First-principles data

Mg$_{2}$Ir$_{5}$AlB$_{2}$ (P4/mbm, No. 127), point defect C$_\text{i}^{×}$, supercell of 40 atoms by vdW-DF2 -> DOS near E$_{F}$ (about ±0.4 eV) 0.227 states/eV per atom
V$_{6}$Ge$_{2}$P (P31m, No. 157), point defect Vac$_\text{Ge}^{×}$, supercell of 27 atoms by r2SCAN -> DOS near E$_{F}$ (about ±0.4 eV) 0.711 states/eV per atom
V2Ga (Fmmm) by MS1 -> DOS near E$_{F}$ (about ±0.4 eV) 0.871 states/eV per atom
Pt$_{7}$Cu$_{2}$ (P$\bar{3}$1m, No. 162), point defect B$_\text{i}^{×}$, supercell of 27 atoms by r2SCAN+SOC -> DOS near E$_{F}$ (about ±0.4 eV) 0.832 states/eV per atom
ordered Ga$_{0.6}$Al$_{0.4}$P$_{0.6}$Sb$_{0.4}$ (R3m, No. 160), point defect Se$_\text{Sb}$ (next to 4 Ga), sublattice concentration 1/8 by revTPSS -> DOS near E$_{F}$ (about ±0.4 eV) 0.160 states/eV per atom
La2Pd3AuP4 (P-4m2), neutral Au-on-Pd antisite (4-fold site), 40-atom cell by vdW-DF2 -> DOS near E$_{F}$ (about ±0.4 eV) 0.356 states/eV per atom
Zr$_{3}$Ge$_{2}$ (P4/mbm, No. 127) by optB88-vdW -> DOS near E$_{F}$ (about ±0.4 eV) 0.727 states/eV per atom
PtAg$_{2}$Cu$_{3}$ (Cm, No. 8), point defect Au$_\text{Pt}$, sublattice concentration 1/9 by PBEsol -> DOS near E$_{F}$ (about ±0.4 eV) 0.329 states/eV per atom
layered perovskite distrontium ruthenate, point defect P$_\text{O}$ (next to 1 Ru), sublattice concentration 1/20 by PBEsol -> DOS near E$_{F}$ (about ±0.4 eV) 0.570 states/eV per atom
V$_{7}$Ir (I4/mmm, No. 139) by HSE06 -> DOS near E$_{F}$ (about ±0.4 eV) 0.742 states/eV per atom
ordered LaSe$_{0.5}$S$_{0.5}$Te$_{2}$, point defect V$_\text{La}^{×}$ (next to 4 S, 1 Se and 4 Te) in a sheet, supercell of 32 atoms by r2SCAN+SOC -> DOS near E$_{F}$ (about ±0.4 eV) 0.344 states/eV per atom
Ti$_{6}$PtSn$_{2}$ (P$\bar{6}$2m, No. 189), point defect Pb$_\text{Sn}$, sublattice concentration 1/6 by SCAN -> DOS near E$_{F}$ (about ±0.4 eV) 1.008 states/eV per atom